compound & symmetry & system & measured & functional & remark & result \\
\hline
SnWO4 & I41md & (110) surface, 4.8 Å film & - & SevenNet-l3i5 (machine-learned potential) & - & surface formation energy 0.57 J/m^2 \\
orthorhombic lead oxide PbO & Pmn21 & - & PbO (red, P4/nmm): formation enthalpy = -218.99 kJ/mol (298 K) & MACE-MPA-0+D3(BJ) (machine-learned potential) & doubtful & E_f -1.25 eV atom⁻¹ \\
diamond (C) & - & - & longitudinal speed of sound = 18350 m/s (diamond, 293 K), transverse speed of sound = 12.8 km/s (diamond), Debye temperature = 2200 K (diamond, approximate value) & WC & - & longitudinal sound speed in the polycrystalline material 17.95 km/s; speed of sound (shear waves, polycrystal) 12.14 km/s; Debye characteristic temperature from elastic data 2202 K \\
orthorhombic ordered Zr0.25Ti0.75O2 & Cmmm & neutral vacancy on the Ti sublattice (V_Ti) (site 2 of 2), 24-atom cell, from the pure elements & - & PBEsol & - & formation energy E_f 15.22 eV \\
cubic yttrium calcium selenide Y2CaSe4 & Fd-3m & - & - & LDA & - & theoretical band gap 2.02 eV \\
orthorhombic Pt-Pd-Al-Zn compound PtPdAlZn & Fmmm & - & - & PBE & - & electronic density of states near the Fermi level (within about 0.4 eV) 0.305 states/eV per atom \\
SrCaTi2O6 & I-42m & neutral Ca vacancy, 40-atom cell & - & PBEsol & doubtful & net μ_spin per cell 0.200 Bohr magnetons; maximum local spin moment 0.014 Bohr magnetons \\
rhombohedral ordered YSc0.5Ga0.5N2 & R3m & - & - & HSE06+D3(BJ) & - & theoretical band gap 1.53 eV \\
tetragonal Cu-Au-Sn compound CuAuSn & I4/mmm & (001) slab, 12.8 Å film & - & PBEsol & - & nearest-neighbor distance averaged over all atoms 2.714 Å; distance between the top and bottom atomic planes of the slab 10.46 Å; minimum interatomic distance 2.657 Å \\
tetragonal Fe-Co-Ni compound Fe2CoNi & P4/mmm & (110) slab, 8.1 Å film & - & PBE & doubtful: the cells may differ in a second way, such as a distortion that only some of them made, so their differences needn't come from the stated change & electronic density of states near the Fermi level (within about 0.2 eV) 0.805 states/eV per atom; spin polarization P close to the Fermi level -58.06 %; maximum local spin moment 2.857 Bohr magnetons \\
monoclinic indium gallium sulfide InGaS3 & C2/m & (001) slab, 7.0 Å film & - & r2SCAN & doubtful: a label or description may not fit the structure that was computed & EA 4.02 eV \\
cubic potassium silver indium chloride K2AgInCl6 & Fm-3m & - & - & PET-OMAD-S (machine-learned potential) & - & bulk modulus B 32 GPa \\
Y3NbO7 & Cmcm & - & - & PBE & - & directionally averaged hole effective mass (harmonic mean) 2.042 m_0 \\
α-NaFeO2-type BiKS2 & - & (11-20) slab, 12.3 Å film & - & LDA & - & EA 2.89 eV \\
tetragonal ordered Zr0.25Ti0.75Li & I4mm & - & - & PBEsol & - & electronic density of states near the Fermi level (within about 0.4 eV) 0.797 states/eV per atom; excess enthalpy over a mechanical mixture of P4/nmm ZrLi and P4/nmm TiLi 16.26 meV/atom \\
zinc-blende GaSb & - & neutral Sb on the Ga site (Sb_Ga), 32-atom cell & - & PBE & - & average outward displacement of the defect's nearest neighbors 0.232 Å; maximum change in position of a host atom 0.232 Å \\